Within r²SCAN+U, CaMn<sub>2</sub>O<sub>6</sub> (space group C2/m) is found to have a mean electron effective mass of 6.60 m_e.

BaNi<sub>2</sub>S<sub>4</sub> (space group P2<sub>1</sub>/m) was studied in r²SCAN, where its mean electron effective mass equals 1.40 m_e.

Na<sub>2</sub>BiAsSe<sub>4</sub> (space group P2/m) was studied in r²SCAN+rVV10, where its mean electron effective mass equals 0.19 m_e.

Within r²SCAN+rVV10, LaSeF (space group Pnma) is found to have a mean electron effective mass of 2.50 m_e.

Within r²SCAN+rVV10, SrBiGaS<sub>4</sub> (space group P2<sub>1</sub>/m) is found to have a mean electron effective mass of 0.80 m_e.

Within r²SCAN+U+rVV10, MgMnI4 (space group R-3m) is found to have a mean electron effective mass of 1.20 m_e.

Ga<sub>2</sub>AlTe<sub>3</sub> (space group C2/m) was studied in r²SCAN+rVV10, where its mean electron effective mass equals 0.32 m_e.

Tl<sub>2</sub>ZrS<sub>3</sub> (space group P2<sub>1</sub>/m) was studied in r²SCAN+rVV10, where its mean electron effective mass equals 1.20 m_e.

Within r²SCAN, cubic CsPbF3 (space group Pm-3m) is found to have a mean electron effective mass of 0.55 m_e.

Ag<sub>2</sub>PbCl<sub>4</sub> (space group C2/m) was studied in r²SCAN+rVV10, where its mean electron effective mass equals 0.86 m_e.

Cs<sub>2</sub>LiMnCl<sub>6</sub> (space group C2/m) was studied in r²SCAN+U+rVV10, where its mean electron effective mass equals 4.00 m_e.

Within r²SCAN+U, CdNiGa<sub>4</sub>O<sub>8</sub> (space group R3m) is found to have a mean electron effective mass of 0.26 m_e.

Within r²SCAN+rVV10, AsPO<sub>4</sub> (space group Pnma) is found to have a mean electron effective mass of 1.30 m_e.

Cs<sub>4</sub>CdZnPb<sub>2</sub> (space group C2/m) was studied in r²SCAN, where its mean electron effective mass equals 0.45 m_e.

Within r²SCAN, Ba2PdO3 (space group Immm) is found to have a mean electron effective mass of 0.46 m_e.

Ce<sub>2</sub>N<sub>2</sub>S (space group P-3m1) was studied in r²SCAN, where its mean electron effective mass equals 6.40 m_e.

Within r²SCAN+rVV10, C<sub>10</sub>H<sub>8</sub>O<sub>6</sub>Zn (space group C2/c) is found to have a mean electron effective mass of 4.60 m_e.

KGaSe3 (space group P1) was studied in r²SCAN+rVV10, where its mean electron effective mass equals 1.20 m_e.

lithium dihydrogen arsenate (space group Pna2<sub>1</sub>) was studied in r²SCAN, where its mean electron effective mass equals 0.60 m_e.

Within r²SCAN, CsIrO4 (space group C2/c) is found to have a mean electron effective mass of 12.00 m_e.

Within r²SCAN+rVV10, magnesium telluride (space group P6<sub>3</sub>/m) is found to have a mean electron effective mass of 0.28 m_e.

C<sub>13</sub>H<sub>13</sub>ClN<sub>4</sub>O (space group P-1) was studied in r²SCAN+rVV10, where its mean electron effective mass equals 6.10 m_e.

CsH<sub>2</sub>PO<sub>3</sub>Se (space group Cm) was studied in r²SCAN, where its mean electron effective mass equals 0.46 m_e.

Within r²SCAN, K<sub>3</sub>LaNd<sub>2</sub>O<sub>6</sub> (space group C2/m) is found to have a mean electron effective mass of 0.76 m_e.